Calculated properties

Crystal & Case & Functional & Remark & Quadrupole coupling C_Q of ¹⁷O [MHz] \\
\hline
amorphous InGaZnO4 (cooled at 3 K/ps) & O atom (bonded to 2 In and 1 Ga; 1.79 Å from the defect) at an O vacancy holding two H (charge +2; as one H on metal and a hydroxyl; the missing O was bonded to 3 In and 1 Zn; nearest metals In at 2.1 Å, In at 2.1 Å, In at 2.6 Å, Zn at 2.7 Å and Ga at 3.2 Å) & LAK on r2SCAN geometries & such values missed their lab check; a learned potential made the glass & 2.91 \\